DFT results

| Compound | Symmetry | Case | Method | Remark | Result | measured |
|---|---|---|---|---|---|---|
| BiSbSTe₂ | - | free-standing 2D crystal | LAK | - | electron affinity χ 3.95 eV | - |
| (110)-oriented CsCl-type FeCo surface | - | 4.0-Å-thick slab | DFT (PBEsol) | - | surface formation energy 2.57 J/m^2 | - |
| (112̄0)-oriented ZnSiN₂ surface | R3̄m, #166 | 4.3-Å-thick slab | revPBE+D3(BJ) | doubtful: it includes the strain energy of another functional's geometry | surface formation energy 3.50 J/m^2 | - |
| Nb₂CO | P6̄2m, #189 | Hf incorporated on the Nb sublattice (next to 3 C and 3 O), dopant: Hf, 16.7% | DFT-LDA | - | DOS near EF (about ±0.4 eV) 0.135 states/eV per atom | - |
| ordered Ti₀.₅Zr₀.₅N | R3̄m, #166 | neutral antisite Ti on the Zr sublattice, cell size N_atoms = 28 | DFT (PBE) | - | DOS near EF (about ±0.4 eV) 0.427 states/eV per atom | - |
| Ti₂NiMnO₆ | R3, #146 | neutral antisite Ni on the Mn sublattice, 40-atom simulation cell, with respect to the elemental phases | DFT-LDA | doubtful: it includes the strain energy of another functional's geometry | energy of formation 1.84 eV | - |
| ordered Sn₀.₅Ge₀.₅Se | Pmc2₁, #26 | free-standing 2D crystal, 2 monolayers | DFT-LDA | - | direction-averaged hole mass mh (harmonic mean) 0.249 m_e | - |
| zabuyelite (Li₂CO₃) | - | (001) facet, 11.5-Å-thick slab | DFT (PBEsol) | doubtful: it includes the strain energy of another functional's geometry | surface formation energy 0.31 J/m^2 | - |
| BaTiO3 | Amm2 | neutral O vacancy (next to 1 Ti), under -1.6% of biaxial strain in the (001) plane, 30-atom cell | DFT (PBEsol) | doubtful: the moment doesn't fit the electron count, so bands are partly filled on this k-mesh | net spin magnetisation per cell 1.236 μB; maximum local spin moment 0.096 μB | - |
| Bi₂Te₃ | R3̄m, #166 | free-standing 2D crystal, 3 monolayers | DFT-LDA | - | electron affinity χ 4.74 eV | Bi2Te3 (R-3m): electron affinity = 5.2 eV |
| CdMg₅ | C2/m, #12 | neutral Cd vacancy defect, magnesium-rich, 36 atoms/cell | PET-OMat-S (machine-learned potential) | - | energy of formation 0.81 eV | - |
| ordered In₀.₂Ga₀.₄Al₀.₄P | Pm, #6 | - | GFN1-xTB (tight binding) | - | average volume per atom 22.7 Å3/atom | - |
| CoNi2Al3 | P-3m1 | (10-10) surface, 14.0 Å film | r2SCAN meta-GGA | - | WF 4.46 eV | - |
| ordered NbBr₃.₅Cl₀.₅ | Cm, #8 | - | r2SCAN+D3(BJ)-ATM | - | calculated bandgap energy 1.07 eV | - |
| In₄AsP₂N | P4̄2m, #111 | - | DFT (PBEsol) | - | average volume per atom 23.2 Å3/atom | - |
| MoCrSi2 | P21 | (001) surface, 4.7 Å film | DFT (PBEsol) | - | surface formation energy 2.44 J/m^2 | - |